DFT results

When ZnSiCl6 in P3 is calculated with r2SCAN, the formation energy is -1.10 eV per atom. When Sc2In2Al3N7 in R3m (-1% biaxial strain in the (0001) plane) is calculated with r2SCAN, the (0001) out-of-plane strain is 0.371 %. When Pd2Ni2GeSi3 in Pm (-1.5% biaxial strain in the (001) plane, other dimensions held) is calculated with LAK, the density of states within about 0.2 eV of the Fermi energy is 0.312 states/eV per atom. We ran r2SCAN+D3(BJ) on SbSI in Pnma (+2.25% uniaxial strain along [001]) and found that its directionally averaged hole effective mass (harmonic mean) is 0.587 m_e. We ran PBEsol on Zr3Si3N8 in P-6 and found that its atomic volume is 13.5 Å³/atom. We ran PBEsol on LiBiSn2O6 in R3 and found that its atomic volume is 12.6 Å³/atom. When Na3CrB2O6 in P21/c is calculated with r2SCAN, the largest atomic spin magnetic moment is 2.850 μ_B. When HgRuP2 in R3m (at 3 GPa) is calculated with revPBE, the calculated band gap E_g is 0.00 eV. When W3MoSe6Te2 in Pmm2 is calculated with r2SCAN (remark: doubtful: it includes the strain energy of another functional's geometry), the formation energy is -0.49 eV per atom. When Nb6CoCu in Pm-3 is calculated with MACE-MPA-0 (machine-learned potential), the atomic volume is 16.5 Å³/atom. When Ta2Si3C5 in P3m1 (+1.5% uniaxial strain along [0001]) is calculated with rev-vdW-DF2, the calculated band gap E_g is 0.00 eV. We ran PET-OMAD-S (machine-learned potential) on Sc2InN3 in Immm (+2.4% biaxial strain in the (001) plane) and found that its E_strained − E_unstrained is 16.52 meV/atom and its ⟨σ_∥⟩ (tension positive) is 9.173 GPa.